First-principles data

Compound, Space group, System, Theory, Remark, Result, experiment
trigonal HgSnS₂, P3m1, -, r2SCAN, doubtful: the gap is so narrow that the bands may be inverted, me* 0.49 m₀, -
spinel Ni₂GeO₄, -, P = 16 GPa, HSE06, -, calculated VBM–CBM gap 4.09 eV, -
orthorhombic PbPtS, Pca2₁, with the lattice vectors of PtSnS, r2SCAN, -, mean NN distance 2.495 Å; mean distance between the lead site and the 4 closest atoms 2.678 Å, -
orthorhombic TaInO₄, Cmmm, shear strain of +4.5% between the [010] and [100] directions, HISS, -, calculated VBM–CBM gap 5.00 eV, -
tetragonal CuNi₃, P4/mmm, -, r2SCAN, -, N(E) within ~0.2 eV of EF 0.962 states/eV per atom; avg. Fermi velocity vF 3.039 10⁵ m/s; spin polarization near EF -67.38 %; highest spin moment of any atom 0.777 μB, -
orthorhombic Al₅Cu, Pmmm, -, PET-OMAD-S (machine-learned potential), -, formation energy per atom -0.02 eV atom⁻¹, -
orthorhombic IrCr₂, Cmcm, shear strain of +2.25% between the [100] and [010] directions, r2SCAN, -, N(E) within ~0.2 eV of EF 1.029 states/eV per atom; E(ε) − E(0) 2.788 meV atom⁻¹; σ_shear 3.191 GPa, -
CdHgZn3S3Te2, Cm, -, Stillinger-Weber (force field), -, bulk modulus B 76 GPa, -
monoclinic SnPb₂MgS₄, P2/m, -, MACE-MPA-0 (machine-learned potential), -, formation energy per atom -0.67 eV atom⁻¹, -
monoclinic SnMoS₂Te₂, C2, -, HSE06, -, formation energy per atom -0.19 eV atom⁻¹, -
cubic RuNbAs, F4̄3m, -, r2SCAN, -, calculated lowest direct band-gap energy E_dir 1.919 eV, -
rhombohedral CrO₂, R3m, -, MS2, doubtful: the gap is so narrow that the bands may be crossed or inverted, calculated lowest direct band-gap energy E_dir 1.443 eV, -
Ag2CdGeSe2Te2, Fmm2, -, MACE-MPA-0 (machine-learned potential), -, softest optical mode frequency at q = 0 (negative if unstable) 30.22 cm^-1, -
Si2GeAl, Cm, -, PET-OMAD-S (machine-learned potential), -, atomic volume 16.6 A^3/atom, -
orthorhombic La₂S₂Te, Immm, -, PET-OMat-S (machine-learned potential), -, formation energy per atom -1.99 eV atom⁻¹, -
cubic BiTe, Fm3̄m, with the lattice vectors of InTe, HSE06, -, N(E) within ~0.2 eV of EF 0.630 states/eV per atom; avg. Fermi velocity vF 14.53 10⁵ m/s, -
monoclinic HgSb₂Se₂Cl₂, C2/m, "+2.4% equibiaxial strain in (001), other strain components zero", r2SCAN, without LO-TO splitting, highest-frequency Γ mode without LO–TO splitting 218 cm^-1, -
monoclinic In₄SSe, C2/m, "+2% equibiaxial strain in (001), other strain components zero", r2SCAN, -, mean NN distance 2.887 Å; shortest Se–X distance (X in the first shell) 2.949 Å; longest Se–neighbour distance in the first coordination sphere 2.974 Å, -
tetragonal ZnPd₂Ti, I4/mmm, -, MACE-MPA-0 (machine-learned potential), -, elastic modulus C44 75.25 GPa; maximum zone-centre phonon frequency ω_max of the modelled cell 217.1 cm^-1; νH 0.334, -
rhombohedral Ga₂InS₂, R3m, -, PBEsol, -, formation energy per atom -0.37 eV atom⁻¹, -
tetragonal PtRu₂Hf₃, P4/mmm, -, r2SCAN, without LO-TO splitting, highest-frequency Γ mode without LO–TO splitting 192 cm^-1, -
chalcopyrite AgInSe2, I-42d, -, HISS, -, calculated lowest direct band-gap energy E_dir 1.423 eV, band gap = 1.18 eV
orthorhombic Zr₄CN, Cmmm, ε_biax = +1% in the (010) plane, r2SCAN, -, lattice parameter a 7.778 Å; unit cell dimension b 7.679 Å; length of lattice vector c 3.390 Å; density 6.412 g/cc; mean NN distance 2.292 Å; shortest Zr–X distance (X in the first shell) 2.272 Å, -
tetragonal Co₃Fe₂Mn, P4/mmm, -, PBEsol+SOC, -, N(E) within ~0.2 eV of EF 0.434 states/eV per atom; highest spin moment of any atom 3.146 μB; maximum absolute site-resolved orbital moment m_orb 0.072 μB, -
rhombohedral CdAt₂, R3̄m, P = 0.5 GPa, rVV10, -, atomic volume 38.8 A^3/atom, -
trigonal TaTi₂S₅Se, P3m1, P = 3 GPa, HSE06+D3(BJ), -, N(E) within ~0.2 eV of EF 0.228 states/eV per atom, -
trigonal TiSiC₂, P3m1, -, OFR2, -, calculated VBM–CBM gap 1.14 eV, -
rhombohedral MnSrF₆, R3̄m, -, GW (G0W0 from HSE06), -, calculated VBM–CBM gap 7.72 eV, -
orthorhombic AlSn₂Mn₃, Cmmm, -, r2SCAN+rVV10, not the ground state, magnetic moment 1.74 μB per atom, -
monoclinic Sn₂HgPb₃S₆, C2/m, -, PBEsol, -, calculated lowest direct band-gap energy E_dir 0.255 eV, -
trigonal ZrHfSe₃Te, P3m1, -, LDA, -, formation energy per atom -1.23 eV atom⁻¹, -
monoclinic Ge₄S₇O, Cm, -, HSE06, -, me* 0.40 m₀, -